Computed values

Ni3Sn2VP6O24 (space group R3); r2SCAN+U; Ni 3d orbital occupancy per atom 8.2; occupied Ni 3d band centre relative to the VBM -2.29 eV; Sn 5s orbital occupancy per atom 0.7; occupied Sn 5s band centre relative to the VBM -8.68 eV; Sn 5p orbital occupancy per atom 0.9; occupied Sn 5p band centre relative to the VBM -6.51 eV
Fe2Pd5Au5 (space group C2/m); DFT (r2SCAN); Fe 3d orbital occupancy per atom 6.4; DOS-weighted average of E − E_F over occupied Fe 3d states -4.02 eV; Pd 4d orbital occupancy per atom 9.4; DOS-weighted average of E − E_F over occupied Pd 4d states -2.58 eV; Au 5d orbital occupancy per atom 9.7; DOS-weighted average of E − E_F over occupied Au 5d states -4.59 eV
GaBi2TlO6 (space group R3); DFT (r2SCAN); O 2p orbital occupancy per atom 5.0; occupied O 2p band centre relative to the VBM -2.43 eV
Ru6Cu3Sb8 (space group P-3m1); DFT (r2SCAN); Ru 4d orbital occupancy per atom 7.6; DOS-weighted average of E − E_F over occupied Ru 4d states -2.67 eV; Cu 3d orbital occupancy per atom 9.7; DOS-weighted average of E − E_F over occupied Cu 3d states -3.21 eV; Sb 5s orbital occupancy per atom 1.6; DOS-weighted average of E − E_F over occupied Sb 5s states -10.07 eV
Sc4SiSb (space group P2_1/m); DFT (r2SCAN); Sc 3d orbital occupancy per atom 1.9; DOS-weighted average of E − E_F over occupied Sc 3d states -1.56 eV; Si 3p orbital occupancy per atom 3.4; DOS-weighted average of E − E_F over occupied Si 3p states -2.55 eV; Sb 5s orbital occupancy per atom 1.6; DOS-weighted average of E − E_F over occupied Sb 5s states -10.20 eV
CsKAuF6 (space group Cm); DFT (r2SCAN); Cs 5p orbital occupancy per atom 5.9; occupied Cs 5p band centre relative to the VBM -5.42 eV; K 3p orbital occupancy per atom 6.0; occupied K 3p band centre relative to the VBM -11.52 eV; Au 5d orbital occupancy per atom 8.3; occupied Au 5d band centre relative to the VBM -4.83 eV
Ag2Sr8P (space group C2/m); r2SCAN+rVV10; Ag 4d orbital occupancy per atom 9.9; DOS-weighted average of E − E_F over occupied Ag 4d states -5.08 eV; P 3p orbital occupancy per atom 5.0; DOS-weighted average of E − E_F over occupied P 3p states -2.38 eV
Ru5Mg2GeSi2 (space group P4/mbm); DFT (r2SCAN); Si 3p orbital occupancy per atom 2.7; DOS-weighted average of E − E_F over occupied Si 3p states -4.34 eV
Au3LaSi (space group I4mm); DFT (r2SCAN); Si 3p orbital occupancy per atom 3.2; DOS-weighted average of E − E_F over occupied Si 3p states -3.78 eV
Ni4Y11Ge6 (space group C2/m); DFT (r2SCAN); Y 4d orbital occupancy per atom 2.0; DOS-weighted average of E − E_F over occupied Y 4d states -1.90 eV; Ni 3d orbital occupancy per atom 8.8; DOS-weighted average of E − E_F over occupied Ni 3d states -1.92 eV; Ge 4s orbital occupancy per atom 1.4; DOS-weighted average of E − E_F over occupied Ge 4s states -8.42 eV
Pt5Rh5W2 (space group C2/m); DFT (r2SCAN); W 5d orbital occupancy per atom 4.7; DOS-weighted average of E − E_F over occupied W 5d states -3.82 eV; Rh 4d orbital occupancy per atom 8.2; DOS-weighted average of E − E_F over occupied Rh 4d states -2.93 eV; Pt 5d orbital occupancy per atom 8.8; DOS-weighted average of E − E_F over occupied Pt 5d states -4.17 eV
In7Rh2Mg3 (space group C2/c); DFT (r2SCAN); Rh 4d orbital occupancy per atom 8.6; DOS-weighted average of E − E_F over occupied Rh 4d states -2.66 eV; In 5s orbital occupancy per atom 1.2; DOS-weighted average of E − E_F over occupied In 5s states -5.91 eV; In 5p orbital occupancy per atom 2.3; DOS-weighted average of E − E_F over occupied In 5p states -3.34 eV
Pd15PtIn4 (space group P4/mmm); DFT (r2SCAN); Pd 4d orbital occupancy per atom 9.3; DOS-weighted average of E − E_F over occupied Pd 4d states -2.50 eV; Pt 5d orbital occupancy per atom 9.0; DOS-weighted average of E − E_F over occupied Pt 5d states -2.69 eV; In 5s orbital occupancy per atom 1.1; DOS-weighted average of E − E_F over occupied In 5s states -6.07 eV
In5Ag3Ba2 (space group P-4m2); DFT (r2SCAN); Ba 5p orbital occupancy per atom 6.0; DOS-weighted average of E − E_F over occupied Ba 5p states -13.98 eV; Ag 4d orbital occupancy per atom 9.8; DOS-weighted average of E − E_F over occupied Ag 4d states -4.88 eV; In 5s orbital occupancy per atom 1.3; DOS-weighted average of E − E_F over occupied In 5s states -5.37 eV
Al5In3Ba2 (space group P-4m2); DFT (r2SCAN); Al 3p orbital occupancy per atom 2.3; DOS-weighted average of E − E_F over occupied Al 3p states -3.00 eV
CaIn2 (space group Imma); DFT (r2SCAN); In 5s orbital occupancy per atom 1.2; DOS-weighted average of E − E_F over occupied In 5s states -6.10 eV; In 5p orbital occupancy per atom 2.5; DOS-weighted average of E − E_F over occupied In 5p states -2.80 eV
RhFeCoSe4 (space group P4_122); DFT (r2SCAN); Se 4p orbital occupancy per atom 4.5; occupied Se 4p band centre relative to the VBM -3.93 eV
VRb2TeSe2 (space group C2/m); r2SCAN+rVV10; Te 5p orbital occupancy per atom 4.8; occupied Te 5p band centre relative to the VBM -1.56 eV; Se 4p orbital occupancy per atom 4.8; occupied Se 4p band centre relative to the VBM -2.49 eV
PtIr3La2P4 (space group P-4m2); DFT (r2SCAN); La 5d orbital occupancy per atom 2.3; DOS-weighted average of E − E_F over occupied La 5d states -3.29 eV; La 4f orbital occupancy per atom 0.2; DOS-weighted average of E − E_F over occupied La 4f states -2.21 eV; Ir 5d orbital occupancy per atom 7.9; DOS-weighted average of E − E_F over occupied Ir 5d states -3.52 eV
BiKCsO3 (space group C2/c); DFT (r2SCAN); Cs 5p orbital occupancy per atom 5.9; DOS-weighted average of E − E_F over occupied Cs 5p states -9.25 eV; K 3p orbital occupancy per atom 5.9; DOS-weighted average of E − E_F over occupied K 3p states -13.77 eV; Bi 6s orbital occupancy per atom 1.4; DOS-weighted average of E − E_F over occupied Bi 6s states -9.62 eV
C10H14CoN8O2 (space group C2/m); r2SCAN+rVV10; N 2p orbital occupancy per atom 3.3; occupied N 2p band centre relative to the VBM -4.64 eV; H 1s orbital occupancy per atom 0.6; occupied H 1s band centre relative to the VBM -6.41 eV
AlAgMg (space group Pnma); DFT (r2SCAN); Ag 4d orbital occupancy per atom 9.8; DOS-weighted average of E − E_F over occupied Ag 4d states -5.89 eV; Al 3p orbital occupancy per atom 3.0; DOS-weighted average of E − E_F over occupied Al 3p states -3.15 eV
Pt2TmB (space group P6_222); DFT (r2SCAN); Tm 5d orbital occupancy per atom 2.0; DOS-weighted average of E − E_F over occupied Tm 5d states -3.32 eV; Pt 5d orbital occupancy per atom 8.8; DOS-weighted average of E − E_F over occupied Pt 5d states -4.08 eV; B 2p orbital occupancy per atom 2.6; DOS-weighted average of E − E_F over occupied B 2p states -4.81 eV
InRuNbMg (space group F-43m); DFT (r2SCAN); In 5p orbital occupancy per atom 2.7; occupied In 5p band centre relative to the VBM -2.93 eV
Lu6CoBr10 (space group P-1); r2SCAN+rVV10; Br 4p orbital occupancy per atom 5.3; occupied Br 4p band centre relative to the VBM -4.96 eV
Bi2Pd7Se2 (space group C2/m); DFT (r2SCAN); Pd 4d orbital occupancy per atom 9.3; DOS-weighted average of E − E_F over occupied Pd 4d states -2.93 eV; Bi 6s orbital occupancy per atom 1.8; DOS-weighted average of E − E_F over occupied Bi 6s states -11.28 eV; Bi 6p orbital occupancy per atom 2.9; DOS-weighted average of E − E_F over occupied Bi 6p states -3.65 eV
magnesium cyanamide (space group R-3m); DFT (r2SCAN); C 2p orbital occupancy per atom 1.9; occupied C 2p band centre relative to the VBM -5.05 eV; N 2p orbital occupancy per atom 4.2; occupied N 2p band centre relative to the VBM -3.61 eV
CuIrCaGe2 (space group I-4m2); DFT (r2SCAN); Ge 4p orbital occupancy per atom 3.2; DOS-weighted average of E − E_F over occupied Ge 4p states -3.74 eV
Pd2HfSn (space group Pmmn); DFT (r2SCAN); Sn 5p orbital occupancy per atom 3.0; DOS-weighted average of E − E_F over occupied Sn 5p states -3.65 eV
SrRuZn3 (space group Pm-3m); DFT (r2SCAN); Ru 4d orbital occupancy per atom 8.4; DOS-weighted average of E − E_F over occupied Ru 4d states -1.76 eV; Zn 3d orbital occupancy per atom 10; DOS-weighted average of E − E_F over occupied Zn 3d states -6.88 eV
Co3K2F8 (space group C2/m); r2SCAN+U; K 3p orbital occupancy per atom 6.0; occupied K 3p band centre relative to the VBM -11.62 eV; Co 3d orbital occupancy per atom 7.1; occupied Co 3d band centre relative to the VBM -2.32 eV; F 2p orbital occupancy per atom 5.8; occupied F 2p band centre relative to the VBM -3.91 eV
In2Mg3 (space group R-3m); DFT (r2SCAN); In 5s orbital occupancy per atom 1.5; DOS-weighted average of E − E_F over occupied In 5s states -5.11 eV; In 5p orbital occupancy per atom 2.7; DOS-weighted average of E − E_F over occupied In 5p states -2.95 eV